LAK gives ordered Ba₀.₅Sr₀.₅TiO₃ (space group P4/mmm, No. 123) (under uniaxial strain of -2.4% in the [110] direction) an energy difference ΔE with respect to the unstrained lattice of 7.598 meV per atom and a uniaxial tensile stress (negative in compression) of -7.494 GPa. PET-OMat-S (machine-learned potential) gives Ta₂MoC₃ (space group C2/m, No. 12) (under uniaxial strain of +1.5% in the [001] direction) (remark: doubtful: the cells may differ in a second way, such as a distortion that only some of them made, so their differences needn't come from the stated change) an energy difference ΔE with respect to the unstrained lattice of 3.393 meV per atom and a uniaxial tensile stress (negative in compression) of 6.312 GPa. PET-OMat-S (machine-learned potential) predicts that SnGeSiN₄ (space group Pm, No. 6) ([010], [001] shear strain component = +1.8%) has an energy difference ΔE with respect to the unstrained lattice of 0.473 meV per atom and a shear stress component of 0.730 GPa. PBE predicts that WSnO₄ (space group P4/mmm, No. 123) (-1.2% equibiaxial strain in (110)) (remark: doubtful) has an energy difference ΔE with respect to the unstrained lattice of 5.525 meV per atom. CHGNet 0.3.0 (machine-learned potential) gives a nanosheet of In₆Se₅S (-2% uniaxial strain along the shortest lattice vector) an energy difference ΔE with respect to the unstrained lattice of 0.745 meV per atom and a σ2D (uniaxial, tensile positive) of -0.366 N/m. LDA gives ordered Ge₀.₉Si₀.₁ (space group R3m, No. 160) (-3.6% equibiaxial strain in (0001)) an energy difference ΔE with respect to the unstrained lattice of 35.82 meV per atom and a direction-averaged in-plane stress σip (positive for tension) of -7.882 GPa. rigid-ion Morse (force field) predicts that Ba₃ZrTi₂O₉ (space group Amm2, No. 38) (+3% (100) biaxial strain, out-of-plane dimension fixed) (remark: doubtful) has an energy difference ΔE with respect to the unstrained lattice of 26.18 meV per atom and a direction-averaged in-plane stress σip (positive for tension) of 8.957 GPa. MACE-MPA-0 (machine-learned potential) gives calcite-type vanadium(III) borate (+0.5% equibiaxial strain in (0001)) an energy difference ΔE with respect to the unstrained lattice of 0.610 meV per atom and a direction-averaged in-plane stress σip (positive for tension) of 2.082 GPa. PET-OMat-S (machine-learned potential) predicts that Au5Ag6In3 (space group P3m1) (-2.25% biaxial strain in the (0001) plane) has an energy difference ΔE with respect to the unstrained lattice of 5.470 meV per atom and a direction-averaged in-plane stress σip (positive for tension) of -2.026 GPa. CHGNet 0.3.0 (machine-learned potential) gives La₃Ti₂N₃O₄ (space group I4̄m2, No. 119) (-3% equibiaxial strain in (001)) an energy difference ΔE with respect to the unstrained lattice of 18.06 meV per atom and a direction-averaged in-plane stress σip (positive for tension) of -7.188 GPa. optB88-vdW gives ordered CdS₀.₂₅Se₀.₂₅Te₀.₅ (space group Pm, No. 6) (+1.2% equibiaxial strain in (001)) an energy difference ΔE with respect to the unstrained lattice of 1.584 meV per atom and a direction-averaged in-plane stress σip (positive for tension) of 0.679 GPa. PET-MAD-S 1.6 (machine-learned potential) predicts that RuCS (space group Pmn2₁, No. 31) (-3.6% (100) biaxial strain, out-of-plane dimension fixed) has an energy difference ΔE with respect to the unstrained lattice of 65.24 meV per atom and a direction-averaged in-plane stress σip (positive for tension) of -27.55 GPa. SevenNet-l3i5 (machine-learned potential) gives monoclinic zirconium oxide (+2.25% equibiaxial strain in (001)) an energy difference ΔE with respect to the unstrained lattice of 13.27 meV per atom and a direction-averaged in-plane stress σip (positive for tension) of 7.551 GPa. EAM (force field) gives NiCu (space group C2/m, No. 12) ([001], [010] shear strain component = +3.6%) an energy difference ΔE with respect to the unstrained lattice of 3.642 meV per atom and a shear stress component of 2.822 GPa. MACE-MPA-0 (machine-learned potential) gives Y2GeSiO7 (space group Cm) (-0.75% uniaxial strain along [001]) an energy difference ΔE with respect to the unstrained lattice of 0.256 meV per atom and a uniaxial tensile stress (negative in compression) of -0.778 GPa. PBE predicts that In₆AlBN₂P₆ (space group Imm2, No. 44) (uniaxial [010] strain of +2.25%, laterally clamped) has an energy difference ΔE with respect to the unstrained lattice of 4.562 meV per atom and a uniaxial tensile stress (negative in compression) of 3.065 GPa.